## CoPt2Ni (space group P2/m, no. 10), +2.4% biaxial strain in the (001) plane
DFT-r2SCAN results
maximum first-shell bond length around platinum: 2.774 angstrom
strain perpendicular to the (001) plane: -1.534 %

## HfTa2Pt2S10 (space group C2/m, no. 12), +1.5% biaxial strain in the (100) plane
r2SCAN+D3(BJ) results
maximum first-shell bond length around platinum: 2.413 angstrom
strain perpendicular to the (100) plane: -0.962 %